Q: What does PET-MAD-S 1.6 (machine-learned potential) give for hexagonal CuSe (under biaxial strain of +3% in the (0001) plane)?
A: The E_strained − E_unstrained is 19.12 meV/atom and the average in-plane stress (tensile positive) is 4.811 GPa.

Q: What does SCAN give for HfWSe₂Te₂ (space group P6̄m2)?
A: The electronic density of states near the Fermi level (within about 0.2 eV) is 0.300 states/eV per atom.

Task: estimate the GGA-PBE result for Ni₂Ir₃Ag (space group P3m1).
Answer: electronic density of states near the Fermi level (within about 0.2 eV) 1.249 states/eV per atom, spin polarization near the Fermi level -14.51 % and maximum local spin moment 0.752 Bohr magnetons

Task: estimate the GGA-PBEsol result for W₁₀GeSi₅ (space group Fmm2) (+1.2% uniaxial deformation along [010]).
Answer: longest Si–X distance (X = first-shell neighbor) 2.832 Å and avg. transverse strain ε_T -0.337 %